Formula, Symmetry, Case, Functional, Calculated electronic band gap [eV]
rhombohedral BiY6O12, "R-3, no. 148", -, HISS, 0.00
Cd2OS, P3m1, at 1 GPa, DFT-LDA, 0.00